Calculated properties

harmonic transition-state theory on optB88-vdW//rev-vdW-DF2 predicts that the elementary step CH3CH2CH2C* + * → CH3CH2CHC* + H* on Rh(111) (remark: the same calculation in rev-vdW-DF2 missed its lab check on barriers) has a log10(k1/s⁻¹), forward step, T = 200 °C of 5.6, a log10(k1/s⁻¹), forward step, T = 300 °C of 6.9, a log10(k1/s⁻¹), forward step, T = 400 °C of 7.9 and a base-10 logarithm of the per-site reverse rate constant in s⁻¹ at 300 °C and unit coverages of 6.9.
harmonic transition-state theory on r2SCAN+rVV10//rev-vdW-DF2 predicts that the reaction chain-C6* → CCCCC* + C* on Ru(0001) (chain-C6: a chain of bare carbon atoms) (remark: the same calculation in rev-vdW-DF2 missed its lab check on barriers) has a log10(k1/s⁻¹), forward step, T = 200 °C of 0.6, a log10(k1/s⁻¹), forward step, T = 300 °C of 2.7, a log10(k1/s⁻¹), forward step, T = 400 °C of 4.1 and a base-10 logarithm of the per-site reverse rate constant in s⁻¹ at 300 °C and unit coverages of -2.2.
harmonic transition-state theory on rev-vdW-DF2 predicts that the reaction PH2* → PH* + H* on Mo(110) (remark: this method missed its lab check on barriers) has a log10(k1/s⁻¹), forward step, T = 200 °C of 13.0, a log10(k1/s⁻¹), forward step, T = 300 °C of 13.1, a log10(k1/s⁻¹), forward step, T = 400 °C of 13.0 and a base-10 logarithm of the per-site reverse rate constant in s⁻¹ at 300 °C and unit coverages of 4.2.
harmonic transition-state theory on r2SCAN+rVV10//rev-vdW-DF2 gives BHOCH(CH2N(CH3)2)(CH3)* → BOCH(CH2N(CH3)2)(CH3)* + H* on the Cu(111) surface (remark: the same calculation in rev-vdW-DF2 missed its lab check on barriers) a log10(k1/s⁻¹), forward step, T = 200 °C of 10.0, a log10(k1/s⁻¹), forward step, T = 300 °C of 10.6, a log10(k1/s⁻¹), forward step, T = 400 °C of 11.0 and a base-10 logarithm of the per-site reverse rate constant in s⁻¹ at 300 °C and unit coverages of 9.9.
harmonic transition-state theory on RPBE//rev-vdW-DF2 predicts that loss of one H atom from adsorbed SiH2F to the surface, forming SiHF* and H*, on Si-terminated WSi2(112) in the tetragonal phase has a log10(k1/s⁻¹), forward step, T = 200 °C of 5.9, a log10(k1/s⁻¹), forward step, T = 300 °C of 6.9 and a log10(k1/s⁻¹), forward step, T = 400 °C of 7.7.
harmonic transition-state theory on rev-vdW-DF2 predicts that the surface reaction Me-amd(ads) + NH3(ads) → HMe-amd(ads) + NH2(ads) on Ir(111) (HMe-amd: N,N'-dimethylacetamidine, Me-amd: N,N'-dimethylacetamidinate) (remark: this method missed its lab check on barriers) has a log10 of the forward reaction rate per site in s⁻¹ at unit coverages and 200 °C of 3.0, a log10 of the forward reaction rate per site in s⁻¹ at unit coverages and 300 °C of 4.3, a log10 of the forward reaction rate per site in s⁻¹ at unit coverages and 400 °C of 5.2 and a base-10 logarithm of the per-site reverse rate constant in s⁻¹ at 300 °C and unit coverages of 10.7.
harmonic transition-state theory on optB88-vdW//rev-vdW-DF2 gives the elementary step CH2NH* → CH2* + NH* on NiSi(111) with mixed Ni/Si termination (remark: the same calculation in rev-vdW-DF2 missed its lab check on barriers) a log10(k1/s⁻¹), forward step, T = 200 °C of 3.3, a log10(k1/s⁻¹), forward step, T = 300 °C of 5.1, a log10(k1/s⁻¹), forward step, T = 400 °C of 6.5, a base-10 logarithm of the per-site reverse rate constant in s⁻¹ at 300 °C and unit coverages of 1.2 and a reactive sticking coefficient at 300 °C (log10) of 0.0.
harmonic transition-state theory on optB88-vdW//rev-vdW-DF2 predicts that SiH4* + Cl* → SiH3* + HCl* on the Si-terminated (10-11) surface of hexagonal MoSi2 (remark: the same calculation in rev-vdW-DF2 missed its lab check on barriers) has a log10 of the forward reaction rate per site in s⁻¹ at unit coverages and 200 °C of -6.8, a log10 of the forward reaction rate per site in s⁻¹ at unit coverages and 300 °C of -3.5, a log10 of the forward reaction rate per site in s⁻¹ at unit coverages and 400 °C of -1.2 and a base-10 logarithm of the per-site reverse rate constant in s⁻¹ at 300 °C and unit coverages of 2.5.